First-principles data

With DFT-HSE06, we obtain for a substitutional indium impurity at the zirconium site (In_Zr) in HfZrO4 [Cmmm] a Δr(In) from the lattice site, q = +1 of 0.19 Å.
With DFT-PBEsol, we obtain for a random distribution of Ta on the Cu sublattice of Cu [Fm-3m] (defect-to-lattice-site ratio 5.8:100) a d_min(Ta–Ta) of 2.60 Å, a minimum interatomic distance r_min for Ta-Cu pairs of 2.54 Å and a d_min(Cu–Cu) of 2.45 Å.
With r2SCAN+rVV10//rev-vdW-DF2, we obtain for the reaction Ru(C2H5)Cp(CO)2* → Ru(C2H5)(CO)2* + (Cp)* on Ru(0001) precovered with 10.1 H per nm² (surface cell area 1.59 nm²) (remark: the same calculation in rev-vdW-DF2 missed its lab check on clean surfaces' barriers; the barrier may be too high, as the path starts above the reactants' lowest state; the search may have missed a lower arrangement of the layer; DFT didn't follow the whole path; the clean surface's value is doubtful) a transition-state destabilization relative to the clean surface, both energies referenced to the gas (positive = less stable) of 1.22 eV.
Calculations on CH3NCH2 adsorbed on Si-terminated NbSi2(10-12) precovered with 5.9 N per nm² (1.53 nm² cell) with RPBE//rev-vdW-DF2 (remark: the same calculation in rev-vdW-DF2 missed its lab check on clean surfaces; the surface itself rearranges; the layer rearranges into a lower form than its reference) yield an adsorption energy, with more negative values meaning stronger binding of -1.05 eV and a change in adsorbate binding energy from the clean surface (positive = weakened, negative = strengthened) of -0.18 eV.
Calculations on the etch reaction PbF2(s) + C2H6(g) → PbF(C2H5)(g) + HF(g) of solid PbF2 [Fm-3m] with HSE06-D3(BJ)//r2SCAN+rVV10 (remark: only r2SCAN+rVV10 has a lab check's verdict) yield an overall reaction energy per atom removed of 3.96 eV.
Calculations on the third saddle point along the reaction path for Zr–O bond rupture by HF in water-solvated Zr(OH)3-OZr(OH)3 (cluster model for ZrO2) (4 further explicit waters, etchant at 1 mol/L, a path on which the metal first binds the new group; at this point: 2 H transfers) with ωB97M-V/SMD//B3LYP-D4 yield a WBI of the Zr–O bond to the leaving group of 0.31, a net atomic charge of the zirconium centre from intrinsic atomic orbitals of 1.76 e and an intrinsic atomic orbital (IAO) charge of the departing oxygen of -0.78 e.
Calculations on a Ti atom (bonded to 4 Cl, and to O of the surface) of intact adsorbed TiCl4 on clean (001)-oriented monoclinic HfO2 surface (0.95 nm⁻² coverage) with r2SCAN on r2SCAN+rVV10 geometries (remark: the surface is metastable, as it has a lower form; at best metastable, as a reacted form is lower) yield a Ti Bader charge (ground state) of 2.06 e.
With LAK on r2SCAN geometries, we obtain for 3C-SiC (F-43m) containing 3.0×10²¹ cm⁻³ of substitutional Mg_Si (6.25% of the Si sublattice) (periodically repeated neutral dopants, lattice constants fixed at the undoped r2SCAN values, no SOC) (remark: not checked against measurements; its carriers are neither clearly free nor bound; the valence band edge is ill-defined) a calculated mean energy of the lowest minority-spin impurity band in the gap above the valence band edge of 0.12 eV, a calculated lower edge of the lowest minority-spin in-gap impurity band relative to the VBM of -0.06 eV, a calculated upper edge of the lowest minority-spin in-gap impurity band above the VBM of 0.72 eV, a fractional occupancy of the lowest in-gap impurity band in the minority spin channel of 90 %, a Mg weight of the lowest minority-spin impurity band in the band gap of 6 % and a proportion of the lowest in-gap impurity band localised on the neighbours of Mg (minority spin) of 52 %.